First-principles data

glassy Ni54Co27Zr19 / r2SCAN (remark: a learned potential made the glass) / phonon heat capacity Cv(500 K) in the harmonic approximation: 0.374 J/(g K) / phonon heat capacity Cv(600 K) in the harmonic approximation: 0.377 J/(g K)
Hf18.18Si18.18N18.18O45.45 glass (at.%), S on the O site, mean over sites, Fermi level at the valence band's top, against orthorhombic S8 and O2 molecules / r2SCAN (remark: the same calculation in HSE06 failed its lab check in oxides; a learned potential made the glass) / formation energy of the +2 charge state: 3.25 eV / formation energy of the +1 charge state: 4.06 eV / formation energy of the 0 charge state: 4.22 eV / formation energy of the -1 charge state: 7.37 eV
glassy Ni63Al29Ta8 / r2SCAN (remark: a learned potential made the glass; some cells are partly ordered; not converged) / Seebeck coefficient at room temperature: -0.3 uV/K
39.8SnO2·36ZnO·15.5Ga2O3·8.7In2O3 glass / r2SCAN (remark: a learned potential made the glass) / static k value: 14.354
amorphous La53Al29Sr18 oxynitride with 16% N / r2SCAN+rVV10 (remark: a learned potential made the glass) / mass density: 5.19 g cm⁻³
B44C7N41H8 glass (at.%, ρ = 2.928 g/cm³) / r2SCAN+rVV10 (remark: a learned potential made the glass; the glass is under strong stress) / high-frequency dielectric constant: 5.17 / ε_static: 8.34
amorphous La84Al16 oxide / r2SCAN+rVV10 (remark: a learned potential made the glass; this method failed its lab check; its conductivities tend to be low) / thermal conductivity at 100 K from Allen-Feldman theory: 0.419 W m⁻¹ K⁻¹ / thermal conductivity at 150 K from Allen-Feldman theory: 0.546 W m⁻¹ K⁻¹ / thermal conductivity at 200 K from Allen-Feldman theory: 0.624 W m⁻¹ K⁻¹ / thermal conductivity at 250 K from Allen-Feldman theory: 0.674 W m⁻¹ K⁻¹ / thermal conductivity at 400 K from Allen-Feldman theory: 0.745 W m⁻¹ K⁻¹ / thermal conductivity at 500 K from Allen-Feldman theory: 0.764 W m⁻¹ K⁻¹
86.3SiO2·5.3Na2O·8.4ZrO2 glass / r2SCAN (remark: a learned potential made the glass) / static k value: 4.982